Simulation summary

r2SCAN+rVV10 run on Al2GeMgN4 [I-42m] finished: mass density = 3.91 g/cc, decomposition energy (negative if stable) = 36 meV per atom, cohesive energy E_c = 5.27 eV per atom
r²SCAN run on Ag2Ga2TeSe3 [C2] finished: mass density = 5.69 g/cc, decomposition energy (negative if stable) = 9 meV per atom, cohesive energy E_c = 3.14 eV per atom
r²SCAN run on L10 AuCu (101) finished: r²SCAN adsorption energy E_ads of molecularly adsorbed H2O = -0.32 eV
r²SCAN run on La2Ni4GaGe3 [P-4m2] finished: mass density = 7.77 g/cc, decomposition energy (negative if stable) = -17 meV per atom, cohesive energy E_c = 4.77 eV per atom, density of states at the Fermi level = 0.70 per eV per atom
r²SCAN run on Cu5Pd [Cmmm] finished: shear modulus of elasticity = 55 GPa, E-modulus = 150 GPa
r²SCAN run on Cu4Zn3Ga2 [P4/mmm] finished: average surface energy of the equilibrium crystal shape = 1.20 J/m^2, relative area of the most exposed facet family in the Wulff construction = 43 %, particle flatness (Wulff model) = 1.052, Wulff shape elongation = 1, equilibrium morphology sphericity = 0.93, formation energy E_f of 5 nm NPs = 0.030 eV per atom
r2SCAN+D4 run on SeSi [Cmc2_1] finished: compression modulus = 28 GPa
r2SCAN+rVV10 run on BeS5Zn4 [I-4m2] finished: ΔH_f = -1.00 eV per atom
r²SCAN run on Ca5O6Zn (131) [C2/m] finished: adsorption energy of NH3 at a cation site = -0.57 eV
r²SCAN run on PtRu2U [P4/mmm] finished: V/N = 16.1 Å³/atom
r2SCAN+rVV10 run on AlN2Sc (11-20) [P6_3mc] finished: E_surf = 2.13 J/m^2
PBEsol run on CaCrNbO6Sr [Pc] finished: net magnetization = 0.00 μB per atom
r²SCAN run on InRh2Sn2 [Pmmn], no spin finished: ΔH_f = -0.43 eV per atom
r²SCAN run on Y5Ga3 [P63/mcm], (21-32) surface finished: work function = 3.26 eV
r²SCAN run on MgNb2O6 (110) [P4_2/mnm] finished: IP = 7.50 eV
r²SCAN run on BW2 [I4/mcm] finished: net magnetization = 0.00 μB per atom